First-principles data

BiTeY2 (space group Fd-3m) by r²SCAN → volume 30 Å³ per atom
Au8Pt (space group I4/mmm) by rev-vdW-DF2 → calculated band gap 0.0 eV
LiMnOSb (space group Pmma), lattice fixed to that of LiMnAsO by r²SCAN → reflectance at 589 nm 49.79 %, refractive index at 589 nm 3.408, extinction coefficient at 589 nm 2.779, refractive index at 193 nm 1.433, extinction coefficient at 193 nm 1.282
NaRhCl6 (space group R-3) by SevenNet-l3i5 (machine-learned potential) → volume 27 Å³ per atom
Br4Cl2LaLu (space group C2) by HSE06+D3 → mean distance from the La site to its 6 nearest neighbours 2.893 Å
ordered Cd0.75Hg0.25S0.75Se0.25 (space group Amm2) by r²SCAN → bulk modulus 58 GPa
As2BIn3P2 (space group Cmm2) by PET-OMat-S (machine-learned potential) → formation energy 0.0 eV per atom
α-As, uniaxial strain ∥ [1-100]: +1% by vdW-DF3-opt2 → energy relative to the unstrained cell 0.562 meV/atom, uniaxial stress, positive in tension 0.816 GPa
Al2As3In2N (space group Amm2), [100], [001] shear strain component = +4.5% by PET-OMat-S (machine-learned potential) → energy relative to the unstrained cell 5.579 meV/atom, shear stress 1.661 GPa
AlAs3Ga5N3 (space group P3m1) by GGA-PBEsol → formation energy -0.2 eV per atom
CO2 (space group P42/mnm), at 0.5 GPa by PBEsol+D3 → calculated smallest direct gap 7.066 eV
FeMgMnV (space group P-43m) by GGA-PBEsol (remark: doubtful) → net magnetic moment 0.4 μB per atom
Cd2GaLiS4 (space group I-4), +3% equibiaxial strain in (001) by PBEsol+D3(BJ) → mean electron effective mass 0.20 electron masses
MgO3Si ilmenite, -3% equibiaxial strain in (11-20) by HSE → calculated smallest direct gap 8.645 eV, median energy of the optical transitions 16.10 eV, energy relative to the unstrained cell 23.93 meV/atom, mean in-plane stress, positive in tension -14.99 GPa [observed: unstrained MgO3Si (enstatite, Pbca): band gap 8.8 eV (300 K, normal-incidence specular reflectance)]
Al8CoCu4Rh3 (space group Imm2) by r²SCAN → volume 13 Å³ per atom
cubic CdF3Rb (space group Pm-3m) by MS-B86bl → calculated smallest direct gap 4.826 eV
Li2MgSiTe4 (space group I-4), lattice fixed to that of Li2MgGeTe4 by GGA-PBEsol → mean distance to the nearest neighbour 2.624 Å, mean distance from the Si site to its 4 nearest neighbours 2.528 Å
NTiV2 (space group P4/nmm), lattice fixed to that of ZrV2N by r²SCAN → mean distance to the nearest neighbour 2.138 Å, mean distance from the Ti site to its 5 nearest neighbours 2.224 Å
Au8Mg3 (space group C2/m) by AM05 → calculated band gap 0.0 eV
Fe2Ir2Pd3 (space group R3m) by GGA-PBEsol → density 14.26 g/cm³, mean distance to the nearest neighbour 2.587 Å, lattice constant a 2.688 Å, lattice constant c 45.52 Å, mean distance from the Ir site to its 12 nearest neighbours 2.678 Å
InScN2 (space group P3m1) by GGA-PBEsol → hole mass (harmonic mean over directions) 0.237 m_e, shear modulus (Hill average) 61.84 GPa, Young's modulus (Hill average) 163.9 GPa, highest zone-centre vibration of the computed cell 603.3 cm⁻¹, energy relative to the P-3m1 order with 50% unlike pairs 3.728 meV/atom, Poisson's ratio (Hill average) 0.325
B3BaCa3LiN6 (space group R-3m) by r²SCAN → mean electron effective mass 0.41 electron masses
LaPdSi2 (space group Cmcm), +1.5% equibiaxial strain in (001) by r²SCAN → lattice constant a 4.415 Å, lattice constant b 17.34 Å, lattice constant c 4.185 Å, density 6.249 g/cm³, mean distance to the nearest neighbour 2.643 Å, shortest distance from Si to its first shell of neighbours 2.436 Å
ZrNbC (space group P-3m1), at 10 GPa by GGA-PBEsol → calculated band gap 0.0 eV
Nb6PbS16 (space group Amm2) by HSE (remark: doubtful: it includes the strain energy of another functional's geometry) → formation energy -0.7 eV per atom
Rh8V (space group I4/mmm) by r2SCAN+D3(BJ) → formation energy -0.2 eV per atom
ordered Sn0.25Ge0.125Si0.625 (space group Imm2) by HSE → calculated smallest direct gap 0.470 eV
Tl2VSCl5 (space group I4mm), on the lattice of Tl2TaSCl5 by LAK → mean electron effective mass 2.40 electron masses
Al5Pt (space group P-3m1), lattice fixed to that of NiAl5 by WC → density of states within about 0.2 eV of the Fermi level 0.358 states/eV per atom
Co5Ir2Pt3 (space group P3m1), +2.25% equibiaxial strain in (0001) by r²SCAN → lattice constant a 2.737 Å, lattice constant c 20.88 Å, density 15.50 g/cm³, mean distance to the nearest neighbour 2.542 Å, shortest distance from Ir to its first shell of neighbours 2.598 Å, longest distance from Ir to its first shell of neighbours 2.809 Å
Ag2Al6CoRu (space group P3m1), -2.4% equibiaxial strain in (10-10) by r²SCAN → calculated band gap 0.0 eV
HfS5TeZr2 (space group P1), -1% equibiaxial strain in (001) by CHGNet 0.3.0+D3(BJ) (machine-learned potential) → volume 23 Å³ per atom